When a neutral As-on-Bi antisite defect (As_Bi) in Sc4AsSb2Bi in P2/m (32-atom cell) is calculated with r2SCAN+SOC, the density of states within about 0.4 eV of the Fermi level is 0.179 states/eV per atom.
We ran vdW-DF3-opt2 on a Sc4GaC2Sb(11-20) slab in P-6m2 (8.3 Å film) and found that its work function is 3.24 eV.
When Pt5Al in P4/mmm is calculated with r²SCAN, the lattice constant a is 2.795 Å, the lattice constant c is 11.47 Å, the density is 18.58 g/cm³, the mean distance to the nearest neighbour is 2.690 Å and the shortest distance between two atoms is 2.596 Å.
When the (001) surface of YZr5Zn6 in Immm (21.2 Å film) is calculated with WC, the density of states within about 0.2 eV of the Fermi level is 0.791 states/eV per atom.
When a Pt substitutional on Au (Pt_Au) (site 1 of 2) in Pd12Au3Sb in P4/mmm (1 in 6) is calculated with PBEsol, the density of states within about 0.4 eV of the Fermi level is 1.159 states/eV per atom.
We ran r²SCAN on the (010) surface of HfNb2MoC4 in C2/m (7.9 Å film) and found that its density of states within about 0.2 eV of the Fermi level is 0.485 states/eV per atom.
When HfSb3 in Cmcm is calculated with PBEsol, the bulk modulus is 85 GPa.
When a Th2NSbO(100) slab in I-4m2 (12.0 Å film) is calculated with HSE06 (remark: doubtful: it includes the strain energy of another functional's geometry), the surface energy is 1.47 J/m2.